BEEF-vdW gives barium on the rubidium site in Rb2NaMgF6 (I4/mmm) (1/6 substitution) (remark: doubtful: it includes the strain energy of another functional's geometry) a substitution energy of -6.27 eV.